DFT results

A neutral vacancy on the P sublattice in GaP (32-site supercell, μ_Ga at the Ga-rich limit) was studied in PBEsol, where its formation energy equals 2.76 eV.

A neutral vacancy on the Ba sublattice (8-fold site) in tetragonal SnBa3S5 (I4/mcm) (36-site supercell, all Δμ = 0 relative to the elemental phases) was studied in SevenNet-l3i5 (machine-learned potential), where its formation energy equals 4.84 eV.

Within LDA, a neutral Pd-on-Ga antisite in LiPdGa2 (Fm-3m) (32-atom cell, from the pure elements) (remark: doubtful: it includes the strain energy of another functional's geometry) is found to have a formation energy of -0.20 eV.

Within PBEsol, a neutral S vacancy (site 2 of 3) in TiP2S6 (Fdd2) (36-atom cell, from the pure elements) is found to have a formation energy of 1.34 eV.

A neutral vacancy on the Si sublattice (site 3 of 7) in monoclinic W4VGe3Si7 (Cm) (30-site supercell, all Δμ = 0 relative to the elemental phases) was studied in PET-MAD-S 1.6 (machine-learned potential), where its formation energy equals 1.84 eV.

Within r²SCAN, a neutral vacancy on the Al sublattice (site 2 of 4) in orthorhombic Al4TaTi (Amm2) (36-site supercell, all Δμ = 0 relative to the elemental phases) (remark: doubtful: it includes the strain energy of another functional's geometry) is found to have a formation energy of 1.80 eV.

Within PET-OMat-S (machine-learned potential), a neutral Mg antisite on the Te site (site 1 of 5) in monoclinic Zn2HgMg2Te5 (Cm) (30-site supercell, all Δμ = 0 relative to the elemental phases) is found to have a formation energy of 2.20 eV.

A neutral Ta antisite on the Nb site in tetragonal WNbTaC3 (I4mm) (30-site supercell, all Δμ = 0 relative to the elemental phases) was studied in PBEsol (remark: doubtful: it includes the strain energy of another functional's geometry), where its formation energy equals -0.10 eV.

Within LDA, a neutral vacancy on the Mg sublattice (site 2 of 4) in monoclinic Mg4Se3Te (Cm) (32-site supercell, all Δμ = 0 relative to the elemental phases) (remark: doubtful: it includes the strain energy of another functional's geometry) is found to have a formation energy of 4.01 eV.

A neutral S antisite on the Sb site in triclinic Bi2Sb2STe5 (P-1) (30-site supercell, all Δμ = 0 relative to the elemental phases) was studied in PBE+D3(BJ), where its formation energy equals 1.22 eV.

Within LDA, a neutral vacancy on the O sublattice in zircon-type HfSiO4 (36-site supercell, all Δμ = 0 relative to the elemental phases) (remark: doubtful: it includes the strain energy of another functional's geometry) is found to have a formation energy of 6.52 eV.

A neutral vacancy on the Ru sublattice in rhombohedral NiRu (R-3m) (32-site supercell, μ_Ru at the Ru-rich limit) was studied in PET-OMAD-S (machine-learned potential), where its formation energy equals 1.68 eV.

A neutral Pd-on-Au antisite in L12 PdAu3 (Pm-3m) (32-atom cell, Au-rich) was studied in PBE (remark: doubtful: it includes the strain energy of another functional's geometry), where its formation energy equals 0.09 eV.

Within LDA, a neutral C vacancy (site 2 of 2) in C (C2/m) (36-atom cell, from the pure elements) (remark: doubtful: it includes the strain energy of another functional's geometry) is found to have a formation energy of 8.17 eV.

A neutral vacancy on the Ge sublattice in tetragonal WGe2 (I4/mmm) (48-site supercell, μ_W at the W-rich limit) was studied in r²SCAN, where its formation energy equals 1.10 eV.

A neutral Br interstitial in rhombohedral CsGeBr3 (R3m) (35-atom cell, from the pure elements) was studied in LDA (remark: doubtful: it includes the strain energy of another functional's geometry), where its formation energy equals -0.29 eV.

A neutral vacancy on the As sublattice in InAs (32-site supercell, μ_As at the As-rich limit) was studied in PBEsol, where its formation energy equals 2.61 eV.

A neutral As antisite on the Ga site in CuAu-ordered AlGaAs2 (P-4m2) (64-site supercell, all Δμ = 0 relative to the elemental phases) was studied in PBEsol (remark: doubtful: it includes the strain energy of another functional's geometry), where its formation energy equals 2.11 eV.

Within SevenNet-0+D3(BJ) (machine-learned potential), a neutral F interstitial in InGaAl2N4 (P-42m) (32-atom cell, from the pure elements) is found to have a formation energy of -0.23 eV.

A neutral vacancy on the Pb sublattice in cubic PbCl2 (Fm-3m) (24-site supercell, μ_Cl at the Cl-rich limit) was studied in MACE-MPA-0 (machine-learned potential), where its formation energy equals 1.09 eV.

A neutral Cd-on-Hg antisite in Cd2HgS2Se (P3m1) (24-atom cell, from the pure elements) was studied in PBE, where its formation energy equals -0.94 eV.

A neutral O vacancy (next to 1 V) in VNbMo2O10 (P4mm) (28-atom cell, from the pure elements) was studied in PW91 (remark: doubtful: it includes the strain energy of another functional's geometry), where its formation energy equals 2.93 eV.

Within PBE, a neutral vacancy on the Ru sublattice in hexagonal RuMo (P-6m2) (36-site supercell, μ_Mo at the Mo-rich limit) is found to have a formation energy of 2.88 eV.

A neutral H interstitial in trigonal Pd2Si (P31m) (27-site supercell, μ_Pd at the Pd-rich limit) was studied in LDA (remark: doubtful: it includes the strain energy of another functional's geometry), where its formation energy equals 0.04 eV.

Within r²SCAN, a neutral vacancy on the Ir sublattice (site 1 of 2) in monoclinic AlZnIr4B4 (C2/m) (30-site supercell, all Δμ = 0 relative to the elemental phases) (remark: doubtful: it includes the strain energy of another functional's geometry) is found to have a formation energy of 2.85 eV.

A neutral vacancy on the Sc sublattice in B1 ScN (32-site supercell, μ_N at the N-rich limit) was studied in r²SCAN, where its formation energy equals 5.71 eV.

A neutral F interstitial in cuprite (Cu2O) (24-site supercell, μ_O at the O-rich limit) was studied in PBEsol, where its formation energy equals -1.74 eV.

A neutral vacancy on the Sc sublattice (3-fold site) in rhombohedral Sc2CSe (R3m) (28-site supercell, all Δμ = 0 relative to the elemental phases) was studied in MACE-MPA-0 (machine-learned potential), where its formation energy equals -1.36 eV.

Within SevenNet-l3i5 (machine-learned potential), a neutral H interstitial in cubic AlGa3N4 (P-43m) (32-site supercell, all Δμ = 0 relative to the elemental phases) is found to have a formation energy of 1.59 eV.

Within PET-OMat-S (machine-learned potential), a neutral vacancy on the S sublattice (site 3 of 3) in monoclinic GaMo4Se4S4 (Cm) (26-site supercell, all Δμ = 0 relative to the elemental phases) is found to have a formation energy of 3.68 eV.

Within PBE, a neutral vacancy on the Ni sublattice (13-fold site) in trigonal NiPtSi (P3m1) (24-site supercell, all Δμ = 0 relative to the elemental phases) is found to have a formation energy of 0.89 eV.

Within WC, a neutral vacancy on the N sublattice in zinc-blende GaN (32-site supercell, μ_Ga at the Ga-rich limit) (remark: doubtful: it includes the strain energy of another functional's geometry) is found to have a formation energy of 2.74 eV.